Q: What does r²SCAN, with a whole hole give for Sr2RhO4 (strontium rhodium oxide) [I4/mmm] (element: O, hole: whole)?
A: The X-ray absorption cross section at the first maximum of the oxygen K edge in the full-core-hole approximation is 0.453 Mb.